Q: What does HISS give for Si on C's site near the interface of SiO2 on 4H-SiC(11-20) (6.8 Å into the 4H-SiC from interface 2, at a site bonded to 4 Si) (remark: one site in one model; shallow levels aren't counted)?
A: The stable charge with the Fermi level at the VBM of 4H-SiC is 1 e and the stable charge with the Fermi level at the CBM of 4H-SiC is 0.00 e.